When the reaction N-H* + MoCl5 → N-MoCl4* + HCl at a full inhibitor layer of trichloro(propyl)silane (bound by Si(nPr)Cl3 + H* → SiC3H7Cl2* + HCl; 2.6 per nm²) on a-Si3N4 slab terminated by NH2 (4.3 nm⁻²) and NH (4.3 nm⁻²) (1.16 nm² surface unit cell) is calculated with r2SCAN+rVV10 (remark: not checked against measurements; its edge-sharing tetrahedra may be unusually reactive; one patch of a glass that a learned potential made; the slab has a lower form), the energy change of reaction from isolated reactants to adsorbed products is 1.07 eV and the reaction energy to the fully separated products, referenced to the separated reactants is 0.64 eV.
When the reaction O-H* + HfCp(NMe2)3 → O-Hf(NMe2)3* + CpH (HfCp(NMe2)3 = (cyclopentadienyl)tris(dimethylamido)hafnium) on amorphous HfO2 with 6.7 OH/nm² (1.19 nm² surface unit cell) is calculated with optB88-vdW//r2SCAN+rVV10 (remark: not checked against measurements; one patch of a glass that a learned potential made), the ΔE_rxn (separated reactants → separated products, surface annealed) is -0.96 eV.
We ran rev-vdW-DF2 on the surface reaction CCHCHCHC* + O* ⟶ CCHCHCC* + OH* on the Mo(110) slab (remark: not checked against measurements) and found that its reaction energy with each species adsorbed separately is 0.72 eV.
We ran rev-vdW-DF2 on the bond scission of adsorbed AlH3I that gives AlH2I* and H* on copper (111) (remark: this method puts whole depositions too far uphill; a bond is so stretched that an adsorbate may be little more than its pieces) and found that its reaction energy with each species adsorbed separately is -0.23 eV.
When the reaction O-H* + O-Zr(NEtMe)3* → (O)2Zr(NEtMe)2* + HNEtMe (later ligand exchange; following O-H* + Zr(NEtMe)4 → O-Zr(NEtMe)3* + HNEtMe; the grafted Zr is bonded to two O of the surface) on m-ZrO2(-111) surface hydroxylated with 4.5 bridge-bonded OH per nm² (surface cell area 1.33 nm²) is calculated with rev-vdW-DF2//r2SCAN+rVV10 (remark: not checked against measurements), the reaction energy to the separated products at the best site found is 0.60 eV and the reaction energy, final state = products on the surface before desorption is 0.45 eV.
When the reaction Hf(NEtMe)4 → Hf(NEtMe)3* + NEtMe* (with further changes of bonds; Hf(NEtMe)4 = tetrakis(ethylmethylamido)hafnium) on bare C54-TiSi2(001) (1.57 nm² cell) is calculated with RPBE//r2SCAN+rVV10 (remark: not checked against measurements; its electronic state is in doubt; other bonds change too; the slab has a lower form), the energy change of reaction from isolated reactants to adsorbed products is 0.29 eV.
We ran RPBE//rev-vdW-DF2 on Al(Me-amd)(C2H5)2* dissociation into Al(Me-amd)(C2H5)* and C2H5* on Al/Ir-terminated IrAl(110) (Me-amd: N,N'-dimethylacetamidinate) (remark: this method puts whole depositions too far uphill) and found that its reaction energy with each species adsorbed separately is -0.49 eV.
We ran r2SCAN+rVV10//rev-vdW-DF2 on the reaction CH3* + O* → CH2* + OH* on Ni(111) (remark: not checked against measurements) and found that its reaction energy with each species adsorbed separately is 0.16 eV.
When the decomposition of adsorbed (CH3)3CNH2 to adsorbed CH3C(CH3)CH3 and NH2 over the Mo/N-terminated (001) surface of β-Mo2N is calculated with RPBE//rev-vdW-DF2 (remark: not checked against measurements), the reaction energy with each species adsorbed separately is 0.04 eV.
We ran rev-vdW-DF2 on the reaction Cu(CF3C(O)CC(CF3)O)(cod)* → Cu(cod)* + CF3C(O)CC(CF3)O* on Al-terminated θ-CuAl2(001) (cod: 1,5-cyclooctadiene) (remark: this method puts whole depositions too far uphill) and found that its reaction energy with each species adsorbed separately is -0.66 eV.
When the etch step (*Ge)GeCl3 → *GeCl + GeCl2(g) (GeCl2 leaving; once the site has reacted with 2 HCl) on Ge(111) with every top Ge atom bearing a single Cl (surface unit cell of 1.25 nm²) is calculated with r2SCAN+rVV10 (remark: this method missed its lab check on desorption; includes the strain of a crowded layer), the reaction energy with the separated products as the final state is 0.03 eV and the E_des of the gaseous product is 0.35 eV.
When the reaction Si-Si + H2O → Si-OH + H-Si of one molecule with one Si-Si bond in a-SiC:H with 42 at.% H (modeled as Si40C44H60) (single site chosen for a low-energy TS: bond length 2.4 Å, Si under attack bound to 3 C and 1 Si, departing Si bound to 3 C and 1 Si with angles of 96°, 101° and 118° to that bond) is calculated with rev-vdW-DF2 on r2SCAN+rVV10 geometries (remark: the same calculation in r2SCAN+rVV10 missed its lab check on reaction energies; the glass is a bond-switching model), the net reaction energy E_rxn (reference: molecule in vacuum and empty glass matrix, negative values favorable) is -0.09 eV.
When the reaction O-H* + HfCp(NMe2)3 → O-Hf(C5H5)(NMe2)2* + HNMe2 (with further changes of bonds; HfCp(NMe2)3 = (cyclopentadienyl)tris(dimethylamido)hafnium) on H/O/TiN(111) with a full O layer on the next-layer N sites and an H:O ratio of 1:3, H sitting on O (0.93 nm² surface unit cell) is calculated with rev-vdW-DF2//r2SCAN+rVV10 (remark: not checked against measurements; other bonds change too), the reaction energy to the fully separated products, referenced to the separated reactants is -3.06 eV.
We ran HSE06-D3(BJ)//r2SCAN+rVV10 on the reaction Si-H* + HfCp(OMe)3 → Si-OMe* + HfH(C5H5)(OMe)2 (HfCp(OMe)3 = (cyclopentadienyl)trimethoxohafnium) on H-capped silicon (100)-(2×1) surface, one H on each atom of the dimers (1.18 nm² surface unit cell) (remark: not checked against measurements) and found that its energy change of reaction from isolated reactants to adsorbed products is -0.24 eV, its reaction energy to the fully separated products, referenced to the separated reactants is 0.63 eV and its by-product desorption energy is 0.87 eV.
When the reaction MoCl5 → MoCl4* + Cl* (dissociative adsorption) on clean (0001) surface of Ru (surface cell area 1.01 nm²) is calculated with rev-vdW-DF2//r2SCAN+rVV10 (remark: not checked against measurements; its electronic state is in doubt; other bonds change too), the reaction energy relative to the separated reactants is -5.79 eV.
When the reaction B-N + H2 → B-H + H-N of one molecule with one B-N bond in non-crystalline sp² BN (local geometry of one site picked for low-energy transition and final states: 1.51 Å bond from the attacked B (3 N ligands) to the leaving N (bound to 3 B, angles to the bond 105° and 135°)) is calculated with rev-vdW-DF2 on r2SCAN+rVV10 geometries (remark: the same calculation in r2SCAN+rVV10 missed its lab check on reaction energies; the glass is a bond-switching model), the net reaction energy E_rxn (reference: molecule in vacuum and empty glass matrix, negative values favorable) is -2.36 eV.
When the surface reaction CHNH_ads → HCN_ads + H_ads on Ti5Si3(0001), Si/Ti termination is calculated with rev-vdW-DF2 (remark: not checked against measurements; the program warned about an electronic state), the reaction energy with each species adsorbed separately is -1.72 eV.
When loss of one H atom from adsorbed SiH3 to the surface, forming SiH2* and H*, on Si-terminated Mo3Si(110) is calculated with r2SCAN+rVV10//rev-vdW-DF2 (remark: not checked against measurements), the reaction energy with each species adsorbed separately is 0.13 eV.
We ran rev-vdW-DF2 on the reaction Zr(N(CH3)2)* → Zr* + N(CH3)2* on Si-terminated ZrSi2(021) (axes c < a < b) (remark: this method puts whole depositions too far uphill) and found that its reaction energy with each species adsorbed separately is 0.05 eV.
When the reaction Ir(CH2CHCHCH2)* → Ir* + CH2CHCHCH2* on Ir(211) is calculated with optB88-vdW//rev-vdW-DF2 (remark: this method puts whole depositions too far uphill), the reaction energy with each species adsorbed separately is -0.06 eV.
When the surface reaction CHCHCHCHC* + O* ⟶ CHCHCCHC* + OH* on the Co(0001) slab is calculated with r2SCAN+rVV10//rev-vdW-DF2 (remark: not checked against measurements; its magnetic state may differ from rev-vdW-DF2's), the reaction energy with each species adsorbed separately is 0.25 eV.
When breakdown of Rh(CH2CHCH2)2(CH2CHCH) already adsorbed on rhodium (211) into Rh(CH2CHCH2)2* and CH2CHCH* is calculated with r2SCAN+rVV10//rev-vdW-DF2 (remark: this method puts whole depositions too far uphill; the slab's lower magnetic state isn't used), the reaction energy with each species adsorbed separately is -0.55 eV.
When the surface reaction SiClN(CH3)2_ads → N(CH3)2_ads + SiCl_ads on NiSi2(111), Si termination is calculated with r2SCAN+rVV10//rev-vdW-DF2 (remark: not checked against measurements), the reaction energy with each species adsorbed separately is 0.35 eV.
We ran r2SCAN+rVV10 on the reaction [CHO2]* + Ru(tmm)(CO)3 → [CHO2]Ru(tmm)(CO)2* + CO (Ru(tmm)(CO)3 = tricarbonyl(trimethylenemethane)ruthenium) at a full inhibitor layer of HCOOH (bound by HCOOH + OH* → CHO2* + H2O; 1.4 per nm²), less one molecule per cell, on methylated amorphous SiO2 with 2.8 Si-CH3/nm² and 1.4 OH/nm² (model of SiOCH) (1.45 nm² surface unit cell) (remark: not checked against measurements; one patch of a glass that a learned potential made; the slab may have a lower form) and found that its energy change of reaction from isolated reactants to adsorbed products is 0.92 eV and its reaction energy to the fully separated products, referenced to the separated reactants is 1.13 eV.